{"compound": "gas-phase dissociative electron attachment e⁻ + Zr(OMe)4(PH3) → Zr(OMe)4⁻ + PH3", "method": "r2SCAN-D4//ωB97X-D3(BJ)", "remark": "not checked against measurements", "thermochemical threshold at 0 K [eV]": 0.46}
{"compound": "clean TiN(100)", "system": "surface Ti atom (bonded to 5 N, and to P of the adsorbate; 0.1 Å below the adsorbate-free surface's top heavy atom) beside reacted PCl3 (split into Cl2P (on Ti) and Cl (on Ti)), coverage 0.86 per nm²", "method": "r2SCAN on r2SCAN+rVV10 geometries", "remark": "other products may be lower", "Ti Bader charge (ground state) [e]": 1.82, "net Bader charge of the core-ionized titanium atom, core-hole charge included [e]": 1.45}
{"compound": "thermal ALD of TiSi on Si-terminated TiSi(210) (axes b < c < a) from Ti(N(CH3)2)3Cp, then SiH2Cl2", "system": "doses: 10 Pa for 2 s then 100 Pa for 10 s, with 5 s purges", "method": "a mean-field microkinetic model on RPBE//rev-vdW-DF2 (worse than guessing on published processes)", "remark": "this model missed its lab check; the model has no sink for the precursor's carbon, so any that stays limits growth; some by-products' volatility is assumed; no growth of TiSi; that may be false, as this functional puts deposition too far uphill", "net Si GPC at 100 °C [atoms/nm²]": 0.00, "net Ti GPC at 100 °C [atoms/nm²]": 0.00, "net Si GPC at 200 °C [atoms/nm²]": 0.00, "net Ti GPC at 200 °C [atoms/nm²]": 0.00, "net Si GPC at 300 °C [atoms/nm²]": 0.00, "net Ti GPC at 300 °C [atoms/nm²]": 0.00}
{"compound": "reaction 4 HfCpCl3(g) + 1/2 H2(g) + 2 SiH4(g) → HfSi2(s) + 3 HfCl4(g) + 17/2 C2H2(g) + 3 CH4(g)", "method": "optB88-vdW//rev-vdW-DF2", "remark": "this method missed its lab check, putting depositions too far uphill", "ΔE_elec of reaction [eV]": 17.63, "ΔG_rxn (200 °C, each gas at 1 bar) [eV]": 11.16, "ΔG_rxn (300 °C, each gas at 1 bar) [eV]": 9.88, "ΔG_rxn (400 °C, each gas at 1 bar) [eV]": 8.59}
{"compound": "In-Zn-O in the amorphous phase (In:Zn at. ratio 1:1)", "system": "In atom (with a share of the trapped electrons; neighbours O at 2.08, 2.14, 2.31 and 2.39 Å; nearest metal Zn at 2.51 Å; 3.5 Å from the defect) at interstitial H (charge -1; as a hydroxyl; nearest metals Zn at 2.5 Å, In at 2.6 Å, In at 2.8 Å, Zn at 2.8 Å and In at 3.5 Å)", "method": "HSE06 ΔSCF on r2SCAN geometries", "remark": "not checked against measurements; a learned potential made the glass; it may ionize in a larger cell; metals trap two of the electrons, and in HSE06 such forms are almost never as stable as charge +1; includes a lasting rearrangement of the glass; without the cell's charged background, about 0.2 eV higher per unit of positive charge", "ΔBE(In 3d) relative to the In mean in the defect-free film [eV]": -0.50}
{"compound": "an O vacancy holding one H in amorphous In-Si oxide (In:Si = 5:1)", "system": "mean over sites", "method": "DD-PBE0", "remark": "a learned potential made the glass; not checked against measurements; leaves out levels buried in the valence band, so may be too shallow; some of its traps are shallow in r2SCAN, and may ionise in a larger cell", "occupied Kohn-Sham defect level with respect to the conduction band edge, charge -1 [eV]": -1.45}
{"compound": "α-Ga₂O₃", "space_group": "R3̄c, rhombohedral", "system": "point defect Cd_{Ga}, with the pure elements as reservoirs", "method": "HSE06", "remark": "not checked against measurements", "defect formation energy at mid-gap [eV]": 3.77, "q minimizing the formation energy E_f(q) at EF = Eg/2 above the VBM [e]": -1, "formation energy E_f of the defect with charge -1 for a Fermi level at the top of the valence band [eV]": 6.09}
{"compound": "tetragonal WSi₂", "space_group": "I4/mmm, tetragonal", "system": "self-supporting film (orientation (110), thickness 1.14 nm), 5 atomic layers, with 5.6 H atoms/nm² adsorbed in an ordered layer on the top face, 300 K, current along [1-1-1]", "method": "PBEsol + non-self-consistent spin-orbit coupling on rescaled r2SCAN geometries", "remark": "not checked against measurements", "width-normalized ballistic conductance at ΔEF = -0.2 eV [G₀/nm]": 8.35, "width-normalized ballistic conductance at ΔEF = -0.1 eV [G₀/nm]": 7.69, "width-normalized ballistic conductance at ΔEF = +0.1 eV [G₀/nm]": 5.78, "width-normalized ballistic conductance at ΔEF = +0.2 eV [G₀/nm]": 5.35}
{"compound": "ordered Hf₀.₅Zr₀.₅O₂", "space_group": "Pc, monoclinic", "system": "nearest-neighbor Si_{Hf}–v_{O} pair, on the O site with 2 Hf + 1 Zr neighbours at a mean 2.11 Å, net spin 0 μB at charge 0 and 1 μB at charge -1, in a metastable form at charge -1", "method": "r2SCAN", "remark": "it has rearranged away from the named sites; this method missed its lab check", "charge-state transition level (0/−) referenced to the VBM [eV]": 4.22, "charge-state transition level (0/−) under the CBM [eV]": 0.25}
{"compound": "SiHI2 adsorbed on Ni-terminated δ-Ni2Si(100) (axes b < a < c) precovered with 15.3 Si per nm²", "system": "1.05 nm² cell", "method": "rev-vdW-DF2", "nearest-neighbour distance from adsorbate Si to surface Si [Å]": 2.36, "r_max(I–Si), adsorbate-internal bonds [Å]": 2.51, "intramolecular Si–H bond length of the adsorbed species [Å]": 1.50}
{"compound": "cleavage of SiH₂I₂* into SiH₂I* and I* on CsCl-structured RuSi(110) with Ru/Si termination and 12.3 preadsorbed O per nm²", "system": "0.97 nm² cell", "method": "harmonic transition-state theory on rev-vdW-DF2", "remark": "this method missed its lab check on clean surfaces' barriers; the layer has a lower arrangement that the search missed; the surface itself rearranges; counts from the reactant's rearranged layer; the search may have missed a lower arrangement of the layer; may include a further rebuilding of the surface", "log10 of the probability of reaction per impinging gas molecule at 300 °C, provided the layer does not block it": -11.4}
{"compound": "tetragonal SrTiO₃", "system": "point defect Mn_{Ti}, charge -2, spin 5/2, about Ci symmetry, nucleus: Ti with 6 O at 1.81 to 2.03 Å, 3.88 Å from the atom with the most spin, mean of 4 alike", "method": "r2SCAN on HSE06 geometries", "remark": "not checked against measurements; some of the distortion may be the host's own", "⁴⁷Ti QCC [MHz]": -23.5}
{"compound": "low-cristobalite SiO₂ (101) facet terminated by single silanols at 4.9/nm²", "system": "O atom (in H2IO3Si; bonded to O and Si) of the adsorbed product of the step O-SiH2I* + O3 → O-SiHI(OOOH)* (earlier: SiH2I2 binds at O-H and loses I as HI), coverage 0.61 per nm²", "method": "r2SCAN ΔSCF on r2SCAN+rVV10 geometries", "remark": "its lab check passed, but had no case like this; the product may have lower forms", "O 1s core ionization energy (relative to the vacuum level of the surface with no adsorbate, calibrated using one experimental peak) [eV]": 538.95, "O 1s relative binding energy (substrate line set to zero) [eV]": 0.98, "O 1s BE shift from the substrate line (initial-state part only) [eV]": 1.51, "final-state contribution to the O 1s core-level shift relative to the substrate peak [eV]": -0.53}
{"compound": "bixbyite In₂O₃", "system": "point defect Te_{O}, charge +1, spin 1/2, about C1 symmetry, nucleus: O with 3 In at 2.18 to 2.22 Å and 1 Te at 2.25 Å, 2.25 Å from the atom with the most spin", "method": "HSE06", "remark": "this charge is never the stable one", "p-projected spin magnetization within the atom's PAW sphere [electrons]": 0.220}
{"compound": "w-AlN", "system": "nearest-neighbor Sc_{Al}–v_{N} pair, charge -2, spin 1/2, about C1 symmetry, nucleus: Sc with 3 N at 2.13 to 2.18 Å, part of the defect and with the most spin", "method": "HSE06", "remark": "transition-metal guests' couplings missed their lab check; the orbital term is left out, and may be large", "isotropic ⁴⁵Sc hyperfine coupling constant A_iso [MHz]": 30.5, "axial anisotropic part b of the scandium-45 hyperfine tensor (A∥ = a + 2b) [MHz]": 29.5}
{"compound": "gas-phase dissociation GaBr3(OMe2) → GaBr3 + Me2O", "method": "CCSD(T)//ωB97X-D3(BJ)", "remark": "not checked against measurements", "bond dissociation energy at 0 K [eV]": 1.04}
{"compound": "hydroxylated (0001) surface of wurtzite ZnO with 5.6 bridging OH groups per nm²", "system": "surface Zn atom (bonded to 3 O, and to N of the adsorbate; 1.2 Å below the adsorbate-free surface's top heavy atom) beside the adsorbed product of the step O-Ga(NMe2)2* + H2O → O-Ga(NMe2)(OH)* + HNMe2 (earlier: Ga(NMe2)3 monomer binds at O-H and loses NMe2 as HNMe2), coverage 0.92 per nm²", "method": "r2SCAN ΔSCF on r2SCAN+rVV10 geometries", "remark": "its lab check passed, but had no case like this; the slab has an unscreened polarization field; the product may have lower forms", "final-state contribution to the Zn 2p3/2 core-level shift relative to the substrate peak [eV]": 0.01}
{"compound": "amorphous form of HfOF₂", "system": "reaction Hf(acac)* + 3 F* → Hf vacancy + HfF3(acac)(g) at a top Hf atom (originally bonded to 6 F), 1.39 nm² cell", "method": "ωB97M-V//r2SCAN+rVV10", "remark": "not checked against measurements; one site of one small amorphous model", "desorption energy (E_des) of the etch product [eV]": 3.42}
{"compound": "4H-SiC(112̄0) with all other surface sites terminated by H", "system": "reaction SiH3CH3(g) → SiH2CH3* + H* (dissociative adsorption; SiH2CH3 goes to the C atom and H to the Si atom) at two bonded surface atoms (bare Si and bare C), 1.07 nm² cell", "method": "r2SCAN+rVV10", "remark": "this method missed its lab check on barriers", "reaction barrier with respect to the adsorbed initial state [eV]": 0.26, "ΔE‡ relative to separated reactants [eV]": -0.34, "Ea,rev [eV]": 2.39, "overall energy barrier (largest rise from any state to a subsequent one) [eV]": 0.26}
{"compound": "gas-phase adduct of Ru(CH₂CHCHCH₂)(CO)₂ with CH₃CH₂I preceding oxidative addition to form Ru(CH₂CHCHCH₂)(C₂H₅)I(CO)₂", "system": "singlet", "method": "ωB97X-D3(BJ)", "C–I separation for the bond that undergoes scission in the reaction [Å]": 2.13, "MBO of the C–I bond that breaks in the reaction": 1.00, "distance between the Ru and C atoms that become bonded in the reaction [Å]": 3.79, "MBO(Ru–C) for the bond formed during the reaction": 0.00, "distance between the Ru and I atoms that become bonded in the reaction [Å]": 2.68, "MBO(Ru–I) for the bond formed during the reaction": 0.57}
{"compound": "Ga-Zn-O in the amorphous phase (Ga:Zn at. ratio 1:5)", "system": "metal with a share of the trapped electrons at interstitial H (charge -1; with two electrons trapped on metals)", "method": "LAK ΔSCF on r2SCAN geometries", "remark": "not checked against measurements; a learned potential made the glass; without the cell's charged background, about 0.2 eV higher per unit of positive charge; some sites may ionize in a larger cell; most sites include a lasting rearrangement of the glass; most sites are probably less stable than at charge +1", "Ga 2p binding energy minus its mean value in the defect-free film (averaged over 11 Ga sites) [eV]": -0.55, "lower end of the range of Ga 2p binding-energy shifts ΔEb at 11 Ga sites (zero at the Ga mean of the film without defects) [eV]": -1.06, "highest Ga 2p core-level shift among 11 Ga sites, relative to the mean Ga 2p binding energy of the defect-free film [eV]": -0.21}
{"compound": "Sn 6-atom cluster on dimerized Si(100)-(2×1) carrying a single H on every dimer atom", "system": "lowest form found, unreacted with the surface", "method": "r2SCAN+rVV10", "remark": "this method missed its lab check; includes a change of depth between the clusters; rests on an intact structure that is metastable against reacting with the surface", "reaction energy for dissociation into adsorbed fragments of 4 and 2 atoms [eV]": 3.06}
{"compound": "tetragonal GeO₂", "system": "point defect Cd_{Ge}, with the pure elements as reservoirs", "method": "r2SCAN with HSE06 band edges + a polaron self-interaction correction", "remark": "not checked against measurements", "defect formation energy at mid-gap [eV]": 5.76, "q minimizing the formation energy E_f(q) at EF = Eg/2 above the VBM [e]": -1}
{"compound": "clean alpha-Al₂O₃ (11̄02)", "system": "ordered monolayer of the sulfonic acid C8H18O3S (R-SO3H → RSO3* + H*, R = octyl, H* on a surface anion), 2.74 molecules per nm², 2 per cell", "method": "rev-vdW-DF2", "remark": "this kind of calculation missed its lab check", "SAM thickness (uncoated surface's top atom to molecules' top atom, H atoms excluded) [Å]": 7.4}
{"compound": "Si vacancy near the Al₂O₃/4H-SiC(0001) interface", "system": "4.0 Å into the 4H-SiC from interface 2, the C face, (000-1), of 4H-SiC against Al2O3, at a site bonded to 4 C, Fermi level at the VBM of 4H-SiC, against Si", "method": "r2SCAN", "remark": "one site in one model; the defect moves or rebonds away from this site; not checked against measurements", "formation energy, charge state +2 [eV]": 4.68, "formation energy, charge state +1 [eV]": 5.42}
{"compound": "amorphous In-Ga oxide (In:Ga = 1:5)", "system": "In atom (neighbours O at 2.11, 2.14, 2.17, 2.17, 2.20 and 2.35 Å; nearest metal Ga at 3.17 Å), defect-free, quenched sample 8", "method": "r2SCAN ΔSCF", "remark": "not checked against measurements; a learned potential made the glass", "ΔBE(In 3d) relative to the In mean in the defect-free film [eV]": -0.26}
{"compound": "wet chemical oxidation of the Cd-S bond in CdS (cluster model Cd(OH)(H₂O)₂-SH) by aqueous Br₂", "system": "3 further explicit waters, etchant at 1 mol/L, multistep oxidation", "method": "ωB97M-V/SMD//B3LYP-D4", "remark": "this method missed its lab check; includes the metal's uptake of water; the metal may hold too few waters", "Gibbs energy of the fourth transition state relative to the separated reactants (Cd-O forms and Cd-S breaks, 25 °C) [kJ/mol]": -134.1, "G(product complex) − G(separated reactants) at 25 °C [kJ mol⁻¹]": -159.3}
{"compound": "amorphous In-Ga-Zn-O (In:Ga:Zn = 5:1:3)", "system": "In atom (bonded to 5 O; 2.18 Å from the defect) at an O vacancy holding one H (charge -1; as H on metal; the missing O was bonded to 4 In; nearest metals In at 1.7 Å, In at 1.8 Å, In at 2.2 Å, In at 2.4 Å and Zn at 3.2 Å)", "method": "r2SCAN", "remark": "not checked against measurements; a learned potential made the glass; it may ionize in a larger cell; metals trap two of the electrons, and in HSE06 such forms are almost never as stable as charge +1; without the cell's charged background, about 0.2 eV higher per unit of positive charge; with the core hole its sign may differ", "initial-state In 1s core-level binding energy shift relative to the In average in the defect-free film [eV]": 0.09, "initial-state ΔBE(In 1s) vs. the same atom without the defect [eV]": 0.16}
{"compound": "In-Ga-O in the amorphous phase (In:Ga at. ratio 1:1)", "system": "Ga atom (neighbours O at 1.80, 1.83, 1.84 and 2.00 Å; nearest metal Ga at 2.77 Å; 2.45 Å from the defect) at an O vacancy (charge +2; the missing O was bonded to 1 In and 2 Ga; nearest metals In at 2.2 Å, Ga at 2.4 Å, Ga at 2.8 Å, In at 2.9 Å and In at 3.4 Å)", "method": "r2SCAN", "remark": "not checked against measurements; a learned potential made the glass; includes a lasting rearrangement of the glass; without the cell's charged background, about 0.2 eV higher per unit of positive charge; with the core hole its sign may differ", "initial-state Ga 1s core-level binding energy shift relative to the Ga average in the defect-free film [eV]": 0.43, "initial-state ΔBE(Ga 1s) vs. the same atom without the defect [eV]": 0.41}
{"compound": "In-Ga-O in the amorphous phase (In:Ga at. ratio 2:1)", "system": "In atom (bonded to 5 O at 2.08 to 2.16 Å), defect-free, quenched sample 5", "method": "LAK on r2SCAN geometries", "remark": "such values missed their lab check, which had only other elements; a learned potential made the glass", "¹¹⁵In quadrupolar coupling constant C_Q [MHz]": -61}
{"compound": "gaseous La(OMe)2", "system": "name: dimethoxolanthanum", "method": "G0W0@ωB97X-D3(BJ)//ωB97X-D3(BJ)", "remark": "not checked against measurements", "binding energy of occupied level 1, counted from the highest, with levels of like energy grouped [eV]": 5.1, "binding energy of occupied level 2, counted from the highest, with levels of like energy grouped [eV]": 9.9, "binding energy of occupied level 3, counted from the highest, with levels of like energy grouped [eV]": 10.1, "binding energy of occupied level 4, counted from the highest, with levels of like energy grouped [eV]": 13.8, "binding energy of occupied level 5, counted from the highest, with levels of like energy grouped [eV]": 14.2, "binding energy of occupied level 6, counted from the highest, with levels of like energy grouped [eV]": 14.9}
{"compound": "gas-phase oxygen transfer NbHCp2 + N2O → NbH(O)Cp2 + N2", "method": "transition-state theory with Eckart tunneling on ωB97M-V//ωB97X-D3(BJ)", "remark": "this method missed its lab check on rates; needs a change of spin, so may be far slower; a far lower saddle may exist; overstated, as the saddle lies below the reactants", "log10 of the high-pressure-limit rate constant (cm³ molecule⁻¹ s⁻¹) for the singlet pathway at 100 °C": -9.4, "log10 of the high-pressure-limit rate constant (cm³ molecule⁻¹ s⁻¹) for the singlet pathway at 200 °C": -9.5, "log10 of the high-pressure-limit rate constant (cm³ molecule⁻¹ s⁻¹) for the singlet pathway at 300 °C": -10.0, "log10 of the high-pressure-limit rate constant (cm³ molecule⁻¹ s⁻¹) for the singlet pathway at 400 °C": -10.5}